Task: estimate the PBE result for CoCuSnBi (P3m1).
Answer: D_calc 9.672 g/cm³, average nearest-neighbor distance ⟨dNN⟩ 2.591 angstrom, unit-cell edge length a 4.132 angstrom, c-axis lattice parameter 5.227 angstrom and mean bond length between the Co site and its 8 nearest neighbours 2.650 angstrom

Task: estimate the MACE-MPA-0 (machine-learned potential) result for PdPtNi6Si8 (Pm, no. 6).
Answer: formation energy per atom -0.52 eV atom⁻¹

Task: estimate the r2SCAN result for Ge3C (P6_3mc, no. 186).
Answer: DOS within ~0.2 eV of EF 0.141 states/eV per atom

Task: estimate the PBE result for Cu2PbO2 (C2/c, no. 15) (ε_biax = -0.75% in the (001) plane).
Answer: elastic strain energy 0.612 meV atom⁻¹ and average in-plane stress (σxx + σyy)/2 (tensile > 0) -0.456 GPa

Task: estimate the MACE-MPA-0 (machine-learned potential) result for Cd4Be2S3Se3 (P3m1, no. 156).
Answer: formation energy per atom -0.59 eV atom⁻¹

Q: What does PET-MAD-S 1.6 (machine-learned potential) give for CdHgSe2 (Pmn21)?
A: The Voigt–Reuss–Hill shear modulus is 14.57 GPa, the Hill-averaged Young's modulus is 39.64 GPa, the isotropic Poisson ratio (VRH) is 0.361, the speed of sound (longitudinal, polycrystalline) is 3.166 km s⁻¹, the S-wave velocity of the polycrystalline material is 1.478 km s⁻¹ and the θD from the mean sound velocity is 160.7 K.

Task: estimate the PBE+D3(BJ) result for InGa3Se2S2 (P3m1, no. 156) (ε_biax = +1% in the (0001) plane).
Answer: volume per atom 24.6 Å³/atom

Q: What does PET-OMat-S (machine-learned potential) give for Ti2AlSn (P6_3/mmc, no. 194)?
A: The formation energy per atom is -0.17 eV atom⁻¹.